r2SCAN+rVV10 predicts that BaZnGa2Ge (barium zinc gallium germanide) (No. 119) has a near-Fermi-level density of states (DOS, window half-width ≈ 0.2 eV) of 0.305 states/eV per atom, a Drude plasma energy ħω_p averaged over directions of 4.053 eV, a basal-plane Drude plasma energy ħω_p of 4.555 eV, a ħω_p,c of 2.787 eV, a direction-averaged ρλ of 20.95 10⁻¹⁶ Ω m² and a resistivity–mean free path product in the basal plane of 16.98 10⁻¹⁶ Ω m².
PBEsol predicts that the Li-Cd compound Li5Cd4 (No. 164) has a near-Fermi-level density of states (DOS, window half-width ≈ 0.2 eV) of 0.367 states/eV per atom.
PBEsol predicts that In3B2As5 (No. 119) has a near-Fermi-level density of states (DOS, window half-width ≈ 0.2 eV) of 0.090 states/eV per atom, a modulus of rigidity (Hill average) of 33.54 GPa, a Hill-averaged Young's modulus of 87.59 GPa, a C11 of 112.9 GPa, a C12 of 50.32 GPa and a C13 of 55.89 GPa.
LAK predicts that Si7C (No. 38) (constrained to the Ge7C lattice) has a near-Fermi-level density of states (DOS, window half-width ≈ 0.2 eV) of 0.025 states/eV per atom.
vdW-DF3-opt1 predicts that the Cd-Au-Al compound CdAu2Al (No. 8) has a near-Fermi-level density of states (DOS, window half-width ≈ 0.2 eV) of 0.259 states/eV per atom and a mean Fermi velocity ⟨vF⟩ of 10.38 10⁵ m/s.
HSE06 predicts that LaAl2Si2 (lanthanum aluminum silicide) (No. 164) (ε_biax = +3% in the (0001) plane, all other strains zero) has a near-Fermi-level density of states (DOS, window half-width ≈ 0.2 eV) of 0.320 states/eV per atom, an E(ε) − E(0) of 20.03 meV/atom and an avg. in-plane stress (+ = tension) of 4.567 GPa.
WC gives the Sr-Pt-Au compound Sr2PtAu (No. 123) a near-Fermi-level density of states (DOS, window half-width ≈ 0.2 eV) of 0.461 states/eV per atom and a mean Fermi velocity ⟨vF⟩ of 6.148 10⁵ m/s.
HSE06 predicts that the Ru-Al compound Ru7Al (No. 42) has a near-Fermi-level density of states (DOS, window half-width ≈ 0.2 eV) of 0.701 states/eV per atom.
HSE06 predicts that the Zr-Cu-Ga-Al compound ZrCuGaAl (No. 47) has a near-Fermi-level density of states (DOS, window half-width ≈ 0.2 eV) of 0.268 states/eV per atom, a mean Fermi velocity ⟨vF⟩ of 7.445 10⁵ m/s, a modulus of rigidity (Hill average) of 74.76 GPa, a Hill-averaged Young's modulus of 184.5 GPa, a ν_VRH of 0.234 and a longitudinal wave velocity of the polycrystalline aggregate of 5.792 km s⁻¹.
MS1 predicts that the Co-Cu-Sn compound CoCu4Sn (No. 216) (remark: not the ground state; doubtful: the cell isn't fully relaxed) has a near-Fermi-level density of states (DOS, window half-width ≈ 0.2 eV) of 0.956 states/eV per atom, a spin polarisation near the Fermi level of -60.69 % and a maximum local spin moment of 1.738 Bohr magnetons.
PBEsol predicts that OsPdP (osmium palladium phosphide) (No. 216) has a near-Fermi-level density of states (DOS, window half-width ≈ 0.2 eV) of 0.368 states/eV per atom and a mean Fermi velocity ⟨vF⟩ of 8.227 10⁵ m/s.
PBEsol gives Ti2SiGe3 (No. 5) a near-Fermi-level density of states (DOS, window half-width ≈ 0.2 eV) of 0.362 states/eV per atom, a Drude plasma energy ħω_p averaged over directions of 4.944 eV and a direction-averaged ρλ of 13.38 10⁻¹⁶ Ω m².
HSE06 gives ZnSiAs2 (No. 160) (under 4.5 GPa pressure) a near-Fermi-level density of states (DOS, window half-width ≈ 0.2 eV) of 0.041 states/eV per atom.
LDA gives Mo2RuRh3Si2 (molybdenum ruthenium rhodium silicide) (No. 107) (-2.4% [110] uniaxial strain, lateral dimensions fixed) a near-Fermi-level density of states (DOS, window half-width ≈ 0.2 eV) of 0.449 states/eV per atom.
PBEsol predicts that Co2Si (cobalt silicide) (No. 225) ((001)-plane biaxial strain: -2%) has a near-Fermi-level density of states (DOS, window half-width ≈ 0.2 eV) of 1.399 states/eV per atom, a mean Fermi velocity ⟨vF⟩ of 3.062 10⁵ m/s, a spin polarisation near the Fermi level of -34.55 %, a maximum local spin moment of 0.252 Bohr magnetons, an E(ε) − E(0) of 9.005 meV/atom and an avg. in-plane stress (+ = tension) of -6.246 GPa.
r2SCAN predicts that the Hf-Au compound Hf5Au (No. 65) has a near-Fermi-level density of states (DOS, window half-width ≈ 0.2 eV) of 1.077 states/eV per atom.
LDA predicts that Ra2YMoO6 (radium yttrium molybdenum oxide) (No. 225) has a near-Fermi-level density of states (DOS, window half-width ≈ 0.2 eV) of 0.357 states/eV per atom.
HISS predicts that KCO3 (No. 167) (remark: doubtful: the average over energy may be far from the value at the Fermi level itself, and can even change the other way) has a near-Fermi-level density of states (DOS, window half-width ≈ 0.2 eV) of 1.063 states/eV per atom.
r2SCAN predicts that Li2HfP2 (lithium hafnium phosphide) (No. 164) has a near-Fermi-level density of states (DOS, window half-width ≈ 0.2 eV) of 0.040 states/eV per atom.
r2SCAN gives the Co-Ni-In compound CoNiIn2 (No. 123) a near-Fermi-level density of states (DOS, window half-width ≈ 0.2 eV) of 0.426 states/eV per atom, a mean Fermi velocity ⟨vF⟩ of 6.214 10⁵ m/s, a spin polarisation near the Fermi level of -21.79 % and a maximum local spin moment of 1.232 Bohr magnetons.
optB88-vdW gives TiMoVCrC2 (No. 99) a near-Fermi-level density of states (DOS, window half-width ≈ 0.2 eV) of 0.472 states/eV per atom.
HSE06 predicts that Rh5Sn (Cmmm) has a near-Fermi-level density of states (DOS, window half-width ≈ 0.2 eV) of 0.710 states/eV per atom.
r2SCAN gives ZrNbRe2 (P4/mmm) (+3.38% shear strain between [100] and [001]) a near-Fermi-level density of states (DOS, window half-width ≈ 0.2 eV) of 0.577 states/eV per atom, a mean Fermi velocity ⟨vF⟩ of 5.443 10⁵ m/s, an E(ε) − E(0) of 5.800 meV/atom and a shear stress σs of 3.303 GPa.
r2SCAN predicts that Zn4Pt2GaSi (zinc platinum gallium silicide) (No. 187) has a near-Fermi-level density of states (DOS, window half-width ≈ 0.2 eV) of 0.145 states/eV per atom.
TM predicts that SnCSi (No. 44) ((001)-plane biaxial strain: -1.2%) has a near-Fermi-level density of states (DOS, window half-width ≈ 0.2 eV) of 0.200 states/eV per atom.
MS0 predicts that CdI2-type VTe2 ((0001)-plane biaxial strain: -4.5%) has a near-Fermi-level density of states (DOS, window half-width ≈ 0.2 eV) of 0.406 states/eV per atom, a mean Fermi velocity ⟨vF⟩ of 3.408 10⁵ m/s, a spin polarisation near the Fermi level of 54.27 % and a maximum local spin moment of 1.529 Bohr magnetons.
HSE06 predicts that Pd5In2Cu (I4/mmm) (remark: doubtful) has a near-Fermi-level density of states (DOS, window half-width ≈ 0.2 eV) of 0.248 states/eV per atom.
r2SCAN gives Co3Al2Ge2 (cobalt aluminum germanide) (No. 71) ((100)-plane biaxial strain: -0.5%) a near-Fermi-level density of states (DOS, window half-width ≈ 0.2 eV) of 0.416 states/eV per atom, an E(ε) − E(0) of 0.627 meV/atom and an avg. in-plane stress (+ = tension) of -1.478 GPa.
PBEsol predicts that SrNiP (P-6m2) has a near-Fermi-level density of states (DOS, window half-width ≈ 0.2 eV) of 0.617 states/eV per atom, a mean Fermi velocity ⟨vF⟩ of 4.377 10⁵ m/s, a modulus of rigidity (Hill average) of 44.65 GPa, a Hill-averaged Young's modulus of 114.3 GPa, a C11 of 169.2 GPa and a C12 of 80.91 GPa.
LDA predicts that Ti7Ge (titanium germanide) (No. 200) has a near-Fermi-level density of states (DOS, window half-width ≈ 0.2 eV) of 1.689 states/eV per atom.
r2SCAN+rVV10 gives CaCo2GeP (No. 107) a near-Fermi-level density of states (DOS, window half-width ≈ 0.2 eV) of 0.568 states/eV per atom.
PBEsol predicts that MgFePt2 (P4/mmm) (+1% biaxial strain in the (001) plane) has a near-Fermi-level density of states (DOS, window half-width ≈ 0.2 eV) of 0.522 states/eV per atom, a mean Fermi velocity ⟨vF⟩ of 4.945 10⁵ m/s, a spin polarisation near the Fermi level of -48.71 %, a maximum local spin moment of 3.004 Bohr magnetons, an E(ε) − E(0) of 2.125 meV/atom and an avg. in-plane stress (+ = tension) of 2.337 GPa.